Calculated properties

Ge4 Rh5 Sr2 (Fmmm), neutral Ge_Rh center (site 3 of 3), 33-atom supercell; r²SCAN; mean outward shift of the defect site's first shell of neighbours: 0.090 Å; largest shift of a host atom: 0.256 Å
S2 Ta3 (I4/mmm), neutral O_i center, supercell size: 25 atoms, reference: pure elements; SOGGA (remark: doubtful: it includes the strain energy of another functional's geometry); formation energy: -1.69 eV
Rh2 Ta1 (Cmcm), (001) slab, thickness t = 5.8 Å; PBEsol+DMFT; largest lasting moment of a d shell in the paramagnet: 0.085 μB; largest instantaneous moment of a d shell: 1.261 μB; mass enhancement of the quasiparticles: 1.113
Al5 Co6 Ta1 (Cmmm), (010) slab, thickness t = 6.1 Å; PBEsol; work function: 4.99 eV